First-principles data

Calculations on intermetallic Ag$_{5}$In (space group P4/mmm, no. 123) with GGA-PBEsol yield a wavenumber of the lowest-lying optical phonon at the Brillouin zone centre (negative if imaginary) of 68.22 cm⁻¹.